{"formula": "Zr7CN6", "sg": "C2/m", "xc": "GAM", "density of states within about 0.4 eV of the Fermi level [states/eV per atom]": 0.325}
{"formula": "BaAl4O7", "sg": "Pmn21", "case": "Ga_Al (site 2 of 2), x_Ga = 12.5%", "xc": "HLE17", "onset of strong absorption (10 per μm) [eV]": 6.571, "reflectance at 589 nm [%]": 5.558, "refractive index at 589 nm": 1.617, "extinction coefficient at 589 nm": 0.000, "refractive index at 193 nm": 1.906, "extinction coefficient at 193 nm": 0.127}
{"formula": "Ba2HgSbBi", "sg": "Cmc21", "xc": "SG4", "computed band gap [eV]": 0.00}
{"formula": "MgBe5NiO8", "sg": "Immm", "xc": "GGA-PBEsol", "mean electron effective mass [electron masses]": 0.86}
{"formula": "Ru2NiAl3 (1 0 1) surface", "sg": "P4/mmm", "case": "8.4 Å thick layer", "xc": "PET-OMat-S (machine-learned potential)", "surface energy [J/m²]": 2.36}
{"formula": "Hf2VTe6", "sg": "C2/m", "xc": "rVV10", "formation energy [eV per atom]": -0.55}
{"formula": "PdNiCu4", "sg": "P4/mmm", "xc": "r2SCAN meta-GGA", "density of states within about 0.2 eV of the Fermi level [states/eV per atom]": 0.443}
{"formula": "Sn5Ge2Si5", "sg": "P1", "xc": "r2SCAN meta-GGA", "lattice constant a [Å]": 4.210, "lattice constant b [Å]": 7.314, "lattice constant c [Å]": 11.10}
{"formula": "La3Ga3Al", "sg": "P-1", "case": "Al_La[0] (next to 2 Al, 6 Ga and 4 La), 28 atoms/cell", "xc": "HSE06 hybrid DFT", "density of states within about 0.4 eV of the Fermi level [states/eV per atom]": 0.445}
{"formula": "BiGaO3", "sg": "Pnma", "case": "V_Ga[0], 40-site supercell, all Δμ = 0 relative to the elemental phases", "xc": "r2SCAN meta-GGA", "remark": "doubtful", "formation energy [eV]": 6.28}
{"formula": "WOs2Ga", "sg": "P4/mmm", "xc": "r2SCAN-L", "density of states within about 0.4 eV of the Fermi level [states/eV per atom]": 0.579}
{"formula": "Y3CoAl3Si2", "sg": "P31m", "case": "V_Si[0], 27-site supercell, all Δμ = 0 relative to the elemental phases", "xc": "GGA-PBEsol", "formation energy [eV]": 2.38}